Computed values

| compound | system | functional | remark | result |
|---|---|---|---|---|
| In-Ga-Zn oxide (amorphous, 2:1:3 metal atomic ratio) | 12 O atoms (those within 4 Å of the defect) at an O vacancy (charge 0; the missing O was bonded to 2 In and 2 Zn; nearest metals In at 1.3 Å, Zn at 2.1 Å, In at 2.4 Å, Zn at 3.1 Å and Zn at 3.1 Å) | r²SCAN | not checked against measurements; a learned potential made the glass | mean initial-state O 1s binding-energy shift (relative to the same atoms without the defect) 0.08 eV |
| amorphous oxide of Ga and Zn in the atomic ratio 2:1 | 11 O atoms (those within 4 Å of the defect) at interstitial H (charge -1; as H on metal; nearest metals Ga at 1.6 Å, Ga at 2.0 Å, Ga at 2.5 Å, Ga at 3.1 Å and Zn at 3.4 Å) | r²SCAN | not checked against measurements; a learned potential made the glass; usually not the lowest form at this charge; without the cell's charged background, about 0.2 eV higher per unit of positive charge | mean initial-state O 1s binding-energy shift (relative to the same atoms without the defect) -0.15 eV |
| In-Ga-Zn oxide (amorphous, 3:2:1 metal atomic ratio) | 13 O atoms (those within 4 Å of the defect) at interstitial H (charge -1; as H on metal; nearest metals In at 1.8 Å, In at 1.9 Å, Ga at 2.9 Å, Ga at 3.0 Å and Ga at 3.1 Å) | r²SCAN | not checked against measurements; a learned potential made the glass; usually not the lowest form at this charge; includes a lasting rearrangement of the glass; without the cell's charged background, about 0.2 eV higher per unit of positive charge | mean initial-state O 1s binding-energy shift (relative to the same atoms without the defect) -0.04 eV |
| a-Al2O3-coated a-InGaZn4O7 | model's 2 O atoms bonded to two Al and one In in the amorphous Al2O3 in a stack | PBEsol on HSE06 geometries | atoms' shifts narrowly missed their lab check; one small model of the interface | mean initial-state O 1s binding-energy shift (relative to the mean line inside the amorphous Al2O3) 0.37 eV; lowest initial-state O 1s binding-energy shift (relative to the mean line inside the amorphous Al2O3) 0.10 eV; highest initial-state O 1s binding-energy shift (relative to the mean line inside the amorphous Al2O3) 0.64 eV |
| In-Ga-Zn oxide (amorphous, 10:1:1 metal atomic ratio) | 10 non-hydroxyl O atoms (those within 4 Å of the defect) at interstitial H (charge -1; as a hydroxyl; nearest metals In at 2.6 Å, In at 2.6 Å, In at 2.8 Å, In at 2.9 Å and Zn at 2.9 Å) | r²SCAN | not checked against measurements; a learned potential made the glass; metals trap two of the electrons, and in HSE06 such forms are almost never as stable as charge +1; includes a lasting rearrangement of the glass; without the cell's charged background, about 0.2 eV higher per unit of positive charge | mean initial-state O 1s binding-energy shift (relative to the same atoms without the defect) -0.08 eV |
| In-Ga-Zn oxide (amorphous, 5:1:6 metal atomic ratio) | 12 non-hydroxyl O atoms (those within 4 Å of the defect) at interstitial H (charge -1; as a hydroxyl; nearest metals Zn at 2.2 Å, Zn at 2.4 Å, In at 2.5 Å, Zn at 2.7 Å and In at 2.7 Å) | r²SCAN | not checked against measurements; a learned potential made the glass; it may ionize in a larger cell; metals trap two of the electrons, and in HSE06 such forms are almost never as stable as charge +1; without the cell's charged background, about 0.2 eV higher per unit of positive charge | mean initial-state O 1s binding-energy shift (relative to the same atoms without the defect) -0.03 eV |
| amorphous oxide of In and Zn in the atomic ratio 1:1 | 11 O atoms (those within 4 Å of the defect) at an O vacancy (charge +2; the missing O was bonded to 4 In; nearest metals In at 2.3 Å, In at 2.5 Å, In at 2.7 Å, In at 2.8 Å and Zn at 3.1 Å) | r²SCAN | not checked against measurements; a learned potential made the glass; includes a lasting rearrangement of the glass; without the cell's charged background, about 0.2 eV higher per unit of positive charge | mean initial-state O 1s binding-energy shift (relative to the same atoms without the defect) 0.20 eV |
| amorphous oxide of In and Ga in the atomic ratio 1:5 | 13 O atoms (those within 4 Å of the defect) at an O vacancy (charge +2; the missing O was bonded to 1 In and 2 Ga; nearest metals Ga at 2.4 Å, Ga at 2.6 Å, In at 2.6 Å, In at 3.0 Å and Ga at 3.1 Å) | r²SCAN | not checked against measurements; a learned potential made the glass; includes a lasting rearrangement of the glass; without the cell's charged background, about 0.2 eV higher per unit of positive charge | mean initial-state O 1s binding-energy shift (relative to the same atoms without the defect) 0.08 eV |
| amorphous In-Ga-Zn oxide (In:Ga:Zn = 4:1:1) | 13 O atoms (those within 4 Å of the defect) at an O vacancy holding one H (charge -1; as H on metal; the missing O was bonded to 3 In and 1 Zn; nearest metals In at 1.9 Å, Zn at 2.2 Å, In at 2.3 Å, In at 2.5 Å and Ga at 3.2 Å) | r²SCAN | not checked against measurements; a learned potential made the glass; it may ionize in a larger cell; metals trap two of the electrons, and in HSE06 such forms are almost never as stable as charge +1; without the cell's charged background, about 0.2 eV higher per unit of positive charge | mean initial-state O 1s binding-energy shift (relative to the same atoms without the defect) -0.13 eV |
| amorphous oxide of Ga and Zn in the atomic ratio 5:1 | 15 O atoms (those within 4 Å of the defect) at an O vacancy with one H 2.2 Å away (charge -1; as H on metal; the missing O was bonded to 2 Ga and 1 Zn; the metals nearest to the vacant site are Ga at 1.6 Å, Ga at 1.7 Å, Zn at 2.4 Å, Ga at 3.0 Å and Ga at 3.1 Å) | r²SCAN | not checked against measurements; a learned potential made the glass; metals trap two of the electrons; without the cell's charged background, about 0.2 eV higher per unit of positive charge | mean initial-state O 1s binding-energy shift (relative to the same atoms without the defect) -0.04 eV |
| In-Ga-Zn oxide (amorphous, 1:3:2 metal atomic ratio) | 12 O atoms (those within 4 Å of the defect) at an O vacancy (charge 0; the missing O was bonded to 1 In, 1 Ga and 2 Zn; nearest metals In at 1.5 Å, Zn at 1.8 Å, Ga at 2.0 Å, Zn at 2.5 Å and Ga at 3.6 Å) | r²SCAN | not checked against measurements; a learned potential made the glass | mean initial-state O 1s binding-energy shift (relative to the same atoms without the defect) 0.08 eV |
| In-Ga-Zn oxide (amorphous, 2:3:1 metal atomic ratio) | 14 O atoms (those within 4 Å of the defect) at an O vacancy holding two H (charge 0; as two H on metals; the missing O was bonded to 2 In and 1 Ga; nearest metals Ga at 1.8 Å, In at 2.1 Å, In at 2.5 Å, Ga at 3.0 Å and Zn at 3.0 Å) | r²SCAN | not checked against measurements; a learned potential made the glass | mean initial-state O 1s binding-energy shift (relative to the same atoms without the defect) 0.15 eV |
| amorphous oxide of Ga and Zn in the atomic ratio 1:2 | 11 O atoms (those within 4 Å of the defect) at an O vacancy (charge +2; the missing O was bonded to 1 Ga and 2 Zn; nearest metals Ga at 1.9 Å, Zn at 2.6 Å, Zn at 3.0 Å, Ga at 3.0 Å and Zn at 3.6 Å) | r²SCAN | not checked against measurements; a learned potential made the glass; without the cell's charged background, about 0.2 eV higher per unit of positive charge | mean initial-state O 1s binding-energy shift (relative to the same atoms without the defect) -0.22 eV |
| amorphous oxide of In and Ga in the atomic ratio 1:1 | 16 O atoms (those within 4 Å of the defect) at an O vacancy holding two H (charge 0; as two H on metals; the missing O was bonded to 3 Ga; nearest metals Ga at 1.6 Å, Ga at 2.1 Å, Ga at 2.4 Å, In at 3.3 Å and Ga at 3.4 Å) | r²SCAN | not checked against measurements; a learned potential made the glass; includes a lasting rearrangement of the glass | mean initial-state O 1s binding-energy shift (relative to the same atoms without the defect) 0.02 eV |
| amorphous oxide of Ga and Zn in the atomic ratio 1:1 | 90 O atoms, pristine structure from quench run 4 | r²SCAN | not checked against measurements; a learned potential made the glass | mean initial-state O 1s binding-energy shift (of the 4 bonded to 4 Zn, relative to the mean of all) -0.42 eV |
| amorphous InGaZnO4 (a-InGaZnO4) | 17 O atoms (those within 4 Å of the defect) at an O vacancy with one H 2.6 Å away (charge -1; as H on metal; the missing O was bonded to 1 In, 1 Ga and 1 Zn; the metals nearest to the vacant site are In at 1.5 Å, Ga at 1.6 Å, Ga at 2.6 Å, Ga at 3.5 Å and Ga at 3.6 Å) | r²SCAN | not checked against measurements; a learned potential made the glass; the structure isn't a minimum in HSE06; metals trap two of the electrons, and in HSE06 such forms are almost never as stable as charge +1; without the cell's charged background, about 0.2 eV higher per unit of positive charge | mean initial-state O 1s binding-energy shift (relative to the same atoms without the defect) -0.21 eV |